DFT results

compound & symmetry & case & functional & remark & result & measured \\
\hline
Mo3S4Se2 & Cm & sheet, 2 layers & r2SCAN & doubtful & ionization energy 4.93 eV & - \\
Zn4TeSe2S & P-42m & - & PBEsol & - & volume 22.9 Å³/atom & - \\
GeMo$_2$Si$_7$W$_2$ & No. 6 & neutral Ge-on-Mo antisite defect (site 2 of 2), 24-atom cell & PBEsol & - & mean outward shift of the defect site's first shell of neighbours 0.060 Å; largest shift of a host atom 0.091 Å & - \\
BiPt$_2$SbY$_2$ & No. 160 & - & PET-OMat-S (machine-learned potential) & - & lowest optical phonon at the zone centre (negative if imaginary) 61.43 cm⁻¹ & - \\
In2GaP2Sb & P3m1 & (11-20) surface, 6.4 Å film & PBE & - & ionization energy 5.02 eV & - \\
FeMo & No. 67 & (010)-oriented surface, 4.2 Å film & PBEsol & - & net magnetic moment 1.10 μB/atom & - \\
ordered SnS$_{0.5}$Se$_{0.5}$ & No. 166 & (11-20)-oriented surface, 4.2 Å film & PBE & - & mean distance to the nearest neighbour 2.683 Å; distance between the film's outermost nuclei 2.078 Å; shortest distance between two atoms 2.648 Å & - \\
YScSi2O7 & C2 & neutral O vacancy (site 1 of 4), 33-atom cell & r2SCAN & - & largest shift of a host atom 0.349 Å & - \\
SnPtSe4 & Imma & Fe substituting for Pt, 1 in 4 & r2SCAN & - & lattice constant a 7.443 Å; lattice constant b 7.699 Å; lattice constant c 10.58 Å; mean distance from the doped site to its 6 nearest neighbours 2.469 Å; change in volume per atom -1.333 % & - \\
CdN$_2$RbY & No. 16 & - & PBE & doubtful: it includes the strain energy of another functional's geometry & formation energy -0.20 eV/atom & - \\
CuPt-ordered InGaP2 & R3m & (11-20) surface, 6.0 Å film & PBEsol & - & calculated band gap 0.44 eV & bulk InGaP2 (CuPt-ordered, R3m): band gap = 1.8 eV (298 K, approximate, spontaneously ordered sample) \\
ordered Si$_{0.5}$Ge$_{0.5}$ & No. 44 & Sb at the Ge position (next to 3 Ge and 1 Si), under -1% of biaxial strain in the (001) plane ({10-10} on the underlying hexagonal axes), 1 in 16 & PBE & - & substitution energy 0.81 eV & - \\